Simulation summary

r²SCAN run on (110) BaBi2Sn surface [Cmcm, #63], film thickness 9.0 Å finished: surface energy per unit area = 0.46 J m-2
HSEsol run on Ir3Rh5 [Pmm2, #25], neutral V_Rh defect (site 2 of 4), 32-atom simulation cell finished: electronic DOS in a window of about ±0.4 eV centered on the Fermi energy = 0.851 states/eV per atom
PBEsol run on ordered ZrPtSi0.75Ge0.25 [Pm, #6] finished: enthalpy of mixing ΔH_mix from the Pnma end members ZrPtSi and ZrPtGe = -2.288 meV atom⁻¹
r²SCAN run on NiPdSi2 [P21/m, #11] finished: mass per unit volume = 6.864 g/cm^3, mean NN distance = 2.329 Å, length of lattice vector a = 5.367 Å, b lattice parameter = 3.403 Å, cell length c = 5.863 Å, conventional unit-cell parameter β = 90.43 degrees
PET-OMat-S (machine-learned potential) run on Hf2Si [I4/mcm, #140], In_Si defect, substitution level 1/8 finished: substitution energy E_sub = 2.44 eV
rev-vdW-DF2 run on wurtzite-derived N3SbZn2 (remark: doubtful: it includes the strain energy of another functional's geometry) finished: E_form = 0.09 eV/atom
HSE06 run on AgPt8 [I4/mmm, #139], neutral V_Pt defect (next to 10 Pt), Pt-rich limit, 27-atom supercell (remark: doubtful: it includes the strain energy of another functional's geometry) finished: E_form = 1.53 eV
HISS run on AlAuCaSr [Amm2, #38], neutral Ca_i defect, 24-atom simulation cell finished: electronic DOS in a window of about ±0.4 eV centered on the Fermi energy = 0.445 states/eV per atom
r2SCAN+rVV10 run on Pb4S3Te [Cm], Sb substituting for Pb (site 2 of 3), 12.5% Sb finished: length of lattice vector a = 8.702 Å, b lattice parameter = 8.775 Å, cell length c = 7.781 Å, doped-site bond distance d_avg, averaged over the 6 nearest neighbours = 3.024 Å, volume change per atom = -0.201 %
LDA run on TiMo6 [Fmmm], (100) surface, 4.7 Å film (remark: doubtful: it includes the strain energy of another functional's geometry) finished: surface energy per unit area = 3.51 J m-2
HSE06 run on PbC2N2S2 [C2/c], neutral C vacancy, 28-atom cell, from the pure elements finished: E_form = 1.66 eV
OFR2 run on Au3Cu [Pm-3m, #221], Ga_Cu defect, 12.5% Ga substitution finished: electronic DOS in a window of about ±0.4 eV centered on the Fermi energy = 0.310 states/eV per atom
LDA run on (100) Bi2OSr4 surface [I4mm, #107], film thickness 9.9 Å (remark: doubtful: it includes the strain energy of another functional's geometry) finished: surface energy per unit area = 0.83 J m-2
TASK run on GeP [P-3m1], sheet, 3 layers finished: ionisation energy = 4.40 eV
MS1 run on Ba4Cl4Si [C2/m, #12] (remark: doubtful: it includes the strain energy of another functional's geometry) finished: E_form = -1.94 eV/atom
PBEsol run on ordered CrTa0.5Nb0.5C2 [R-3m, #166] finished: length of lattice vector a = 3.071 Å, cell length c = 28.63 Å